DFT results

cubic silicon (Si) (Fd-3m), Si-site S at a perfect (undissociated) screw dislocation, Burgers vector 1/2⟨110⟩, line along ⟨110⟩, core structure: glide set, reconstructed with a double period, one defect per 15.4 Å of line | DFT-r2SCAN | shortest interatomic distance to S at the core in charge state 0 2.20 angstrom | q_Löwdin(S) at the dislocation core, defect charge q = 0 -0.26 e | distance r from the core center, most stable site, charge state 0 0.8 angstrom | excess Voronoi volume, in the undecorated dislocation core, of the lowest-energy site for defect charge 0 4.7 %
cubic indium(III) phosphide (InP) (F-43m), S_P at the In core of the 30° Shockley partial dislocation, Burgers vector 1/6⟨112⟩, line along ⟨110⟩, glide plane (111), core structure: glide set, with its core atoms paired along the line, one defect per 16.7 Å of line | DFT-r2SCAN | shortest interatomic distance to S at the core in charge state +1 2.58 angstrom | q_Löwdin(S) at the dislocation core, defect charge q = +1 -0.27 e | distance r from the core center, most stable site, charge state +1 3.3 angstrom | excess Voronoi volume, in the undecorated dislocation core, of the lowest-energy site for defect charge +1 -0.6 %
Nb (Im-3m), interstitial S at the 1/2⟨111⟩ screw dislocation, Burgers vector 1/2⟨111⟩, line along ⟨111⟩, one defect per 8.5 Å of line | DFT-PBEsol | bulk value of the shortest S bond length 2.24 angstrom | Löwdin atomic charge on S (bulk) 0.23 e